DFT results

r2SCAN+rVV10 run on monoclinic InSbBr4 in #15 finished: EFG Vzz (In) = 2.42 ×10²¹ V/m², indium electric field gradient (EFG) asymmetry parameter = 0.59, magnitude of the In quadrupole coupling constant = 45.2 MHz, position of the highest-frequency peak in the indium NQR spectrum = 7.32 MHz, EFG Vzz (Sb) = -16.3 ×10²¹ V/m², antimony electric field gradient (EFG) asymmetry parameter = 0.30
r2SCAN+SOC run on tetragonal CdCs2Br2Cl2 in #139 finished: valence-band spin splitting = 0.00 meV, linear-in-k valence-band spin-splitting parameter = 0.00 eV Å, SOC-induced conduction-band spin splitting = 0.00 meV, spin-splitting strength α in the conduction band = 0.00 eV Å
r2SCAN+U run on monoclinic Rb3PuO4(OH)2·3H2O in #15 finished: size of the spin moment per plutonium atom with spin-orbit interaction included = 0.92 μ_B, total spin mag. moment incl. SO coupling = 0.97 μB per formula unit
r2SCAN+rVV10 run on orthorhombic Sn2AuBaAs in #63 finished: average Ba Bader charge = 1.33 e, average Au Bader charge = -0.92 e, average Sn Bader charge = 0.39 e, average As Bader charge = -1.18 e